At the PBEsol+D3 level, the (001) surface of Rb2CdO2 in Pbcn (12.6 Å film) (remark: doubtful: it includes the strain energy of another functional's geometry) shows a surface energy of 0.64 J/m2. According to DFT (r2SCAN), Zr_Rh^0 in tetragonal RhRuZr4 in P4/mmm (24 atoms/cell) has a density of states within about 0.4 eV of the Fermi level of 0.928 states/eV per atom. According to hybrid DFT (HSE06), the (11-20) surface of GaAlPAs in P3m1 (3.9 Å film) has an electron affinity of 3.47 eV. According to DSH, Sb_Se in orthorhombic Ba4SeTe3 in Cmmm (1 in every 4 substituted) (remark: doubtful) has a calculated widest gap near the Fermi level of 1.261 eV and a calculated gap between filled and empty levels of 1.261 eV. According to DFT (r2SCAN), P_Si (site 1 of 5) in monoclinic C3Ge8Si5 in Cm (1 in every 15 substituted) has a lattice constant a of 6.346 Å, a lattice constant b of 3.663 Å, a lattice constant c of 24.34 Å, a mean distance from the doped site to its 4 nearest neighbours of 2.305 Å and a change in volume per atom of -0.331 %. At the vdW-DF level, a two-dimensional (2D) nanosheet of rhombohedral PtSe2 in R-3m (1-layer-thick film) shows an ionization energy of 5.93 eV. At the DFT (r2SCAN) level, Sb_Sc^0 (next to 4 Sb and 2 Se) in orthorhombic Sb3Sc4Se in Cmmm (32 atoms per supercell, pure elements as reference) shows a defect formation energy of 3.55 eV. At the DFT (r2SCAN) level, the tetragonal AgAl (1 0 0) surface in P4/mmm (12.8 Å slab) shows a density of states within about 0.2 eV of the Fermi level of 0.304 states/eV per atom. According to hybrid DFT (HSE06), Nb substituting for Ti (site 1 of 2) in Cu2Ti3O8 in C2/m (1 in 6) (remark: not the ground state; doubtful: it includes the strain energy of another functional's geometry) has a substitution energy of 1.78 eV. According to TM, a slab cut parallel to the (11-20) plane of AsCuSr (thickness: approx. 8 Å, indexing: ordered cell) has an electron affinity of 3.05 eV. According to hybrid DFT (HSE06), monoclinic MnO4Pd in C2/m (remark: not the ground state) has a calculated band gap of 2.63 eV. At the hybrid DFT (HSE06) level, orthorhombic CaO2Zn in Pnma shows a calculated band gap of 3.69 eV. At the DFT (PBEsol) level, the monoclinic O3SeSr (0 0 1) surface in P2_1/m (18.7 Å slab) shows an electron affinity of 2.05 eV. At the SCAN+rVV10 level, the orthorhombic Mg2S2SeZn (1 1 0) surface in Cmc2_1 (18.0 Å slab) shows an ionization energy of 6.65 eV. According to DFT (PBEsol), monoclinic C5Ge3Si8 in Cm (remark: doubtful: it relaxed to a cell whose proportions differ from the given one's by over 8%) has a density of states within about 0.4 eV of the Fermi level of 0.150 states/eV per atom. At the DFT (r2SCAN) level, Ir_Co (site 2 of 3) in tetragonal Al7Co5Cu2 in P4/mmm (with 20% iridium) (remark: doubtful: the cells may be in different spin or electronic states, so their differences needn't come from the stated change) shows a density of states within about 0.4 eV of the Fermi level of 0.292 states/eV per atom. At the HSEsol level, V_Pd^0 (5-fold site) in tetragonal AlLa2Pd3Zn4 in P-4m2 (30 atoms/cell) shows a density of states within about 0.4 eV of the Fermi level of 0.450 states/eV per atom. At the r2SCAN+rVV10 level, the (001) surface of K2MoO2S2 in C2/c (12.3 Å film) shows a surface energy of 0.27 J/m2. At the hybrid DFT (HSE06) level, a neutral Al-on-Zn antisite (next to 3 Al and 9 Zn) in Zn4Al3 in P63/m (28-atom cell) shows a density of states within about 0.4 eV of the Fermi level of 0.320 states/eV per atom. At the PBEsol+SOC level, Lu_Sn in černýite (CdCu2S4Sn) (1 in every 4 substituted) shows a calculated widest gap near the Fermi level of 0.430 eV and a calculated gap between filled and empty levels of 0.000 eV. Measurements on undoped CdCu2S4Sn (stannite, I-42m) find a band gap of 1.29 eV (direct). According to hybrid DFT (HSE06), Au_Zn in kesterite Cu2GeS4Zn in I-4 (1 in every 4 substituted) (remark: doubtful: it includes the strain energy of another functional's geometry) has a substitution energy of 2.75 eV. According to HISS, a (100) film of RuIr2Co (about 8 Å thick ({110} on the underlying tetragonal axes), with Pt for the outermost Ru) has a net moment of 0.93 μB/atom. According to DFT (PBEsol), Zr_Sb in rhombohedral Sb in R-3m (1 in every 54 substituted) has a density of states within about 0.4 eV of the Fermi level of 0.320 states/eV per atom. According to mBEEF, the cubic AlCrFeHf (1 1 0) surface in F-43m (4.3 Å slab) (remark: doubtful) has a work function of 3.86 eV. According to DFT (r2SCAN), monoclinic As5Bi3Se12 in Pm has a mean electron mass of 0.31 m_e. According to SevenNet-l3i5 (machine-learned potential), the (010) surface of Ba2CaUO6 in P21/c (9.1 Å film) has a surface energy of 0.95 J/m2. At the r2SCAN+rVV10 level, the L10 CdPd (1 1 0) surface (10.6 Å slab) shows a work function of 4.29 eV. According to optB86b-vdW, the trigonal Au2CaSn2Sr (11-20) surface in P-3m1 (9.6 Å slab) has a density of states within about 0.2 eV of the Fermi level of 0.456 states/eV per atom. According to DFT (PBEsol), hexagonal LiNaTe in P-62m has a shear modulus (Hill average) of 17.63 GPa, a Young's modulus (Hill average) of 43.19 GPa, an elastic constant C11 of 47.64 GPa and an elastic constant C12 of 13.53 GPa. According to r2SCAN+rVV10, a two-dimensional (2D) nanosheet of trigonal InSe3Sn in P-31m (2L) has an electron affinity of 4.98 eV. At the DFT (PBEsol) level, monoclinic N6ScZr5 in C2/m shows a calculated band gap of 0.00 eV. At the hybrid DFT (HSE06) level, monoclinic CaCl4Mn in P2/m (remark: doubtful: it includes the strain energy of another functional's geometry) shows an energy of formation of -2.04 eV/atom.